First-principles data

According to ωB97M-V/SMD//B3LYP-D4 with no outer waters, [Sb(C5H7O2)(OH)2] (solvent: water) (seesaw, singlet, ligand bound by 2 carbonyl O; ligand, in any protonation state: acetylacetonate) has a lowest Wiberg bond order from Sb to the ligand's carbonyl O of 0.26, a highest Wiberg bond order from Sb to the ligand's carbonyl O of 0.49, a lowest Wiberg bond order from Sb to hydroxide of 0.65 and a highest Wiberg bond order from Sb to hydroxide of 0.70.